Calculated properties

tetragonal calcium disilicide
functional: PET-OMAD-S (machine-learned potential)
G$_{VRH}$: 39.81 GPa
VRH-averaged elastic modulus E: 98.82 GPa
C$_{11}$: 104.5 GPa
C$_{12}$: 22.77 GPa
C$_{13}$: 43.02 GPa
C$_{33}$: 172.3 GPa

Zr3NbC4 (space group Pm-3m)
functional: PBEsol
G$_{VRH}$: 186.7 GPa
VRH-averaged elastic modulus E: 450.9 GPa
highest Gamma-point phonon wavenumber of the calculated cell: 562.0 cm-1
mixing energy relative to ZrC and NbC in the Fm$\bar{3}$m structure: -0.508 meV/atom
ν$_{VRH}$: 0.207
longitudinal sound speed in the polycrystalline material: 8.484 km/s

NbP (niobium monophosphide) (space group P$\bar{6}$m2)
functional: PET-OMAD-S (machine-learned potential)
G$_{VRH}$: 101.1 GPa
VRH-averaged elastic modulus E: 254.4 GPa
C$_{11}$: 240.7 GPa
C$_{12}$: 106.0 GPa
C$_{13}$: 144.5 GPa
C$_{33}$: 355.1 GPa

TaP (tantalum monophosphide) (space group I4$_{1}$md)
functional: PBEsol
G$_{VRH}$: 123.4 GPa
VRH-averaged elastic modulus E: 311.8 GPa
C$_{11}$: 371.9 GPa
C$_{12}$: 182.2 GPa
C$_{13}$: 145.9 GPa
C$_{33}$: 306.0 GPa

CuAu-ordered Ga$_{0.5}$Al$_{0.5}$N, (001) plane strained biaxially by +0.5%
functional: PBEsol
G$_{VRH}$: 111.0 GPa
VRH-averaged elastic modulus E: 279.2 GPa
C$_{11}$: 377.4 GPa
C$_{12}$: 52.11 GPa
C$_{13}$: 151.7 GPa

alpha-AlF3 (space group R-3c)
functional: PET-OMAD-S (machine-learned potential)
G$_{VRH}$: 57.79 GPa
VRH-averaged elastic modulus E: 114.0 GPa
C$_{11}$: 103.4 GPa
C$_{12}$: -41.37 GPa
C$_{13}$: 26.28 GPa
C$_{33}$: 159.5 GPa

CsCl-type caesium bromide
functional: PET-OMAD-S (machine-learned potential)
G$_{VRH}$: 9.07 GPa
VRH-averaged elastic modulus E: 22.76 GPa
C$_{11}$: 30.14 GPa
C$_{12}$: 8.05 GPa
C$_{44}$: 7.95 GPa
ν$_{VRH}$: 0.254
observed: shear modulus = 8.81 GPa (CsCl structure, 300 K, Hill average of single-crystal constants, ultrasonic pulse), Young's modulus = 22.7 GPa (polycrystal, 260 K, Hill average computed from single-crystal elastic constants), C11 = 30.97 GPa (single crystal, 295 K), C12 = 8.07 GPa (CsCl type, single crystal, 298 K, adiabatic), C44 = 7.6 GPa (CsCl type, single crystal, 286 K), Poisson's ratio = 0.266 (polycrystal, 293 K, Hill average computed from single-crystal elastic constants)

Cd$_{2}$ZnSeTe$_{2}$ (space group I$\bar{4}$m2)
functional: Stillinger-Weber (force field)
G$_{VRH}$: 22.58 GPa
VRH-averaged elastic modulus E: 58.69 GPa
C$_{11}$: 82.44 GPa
C$_{12}$: 28.01 GPa
C$_{13}$: 36.23 GPa
C$_{33}$: 72.96 GPa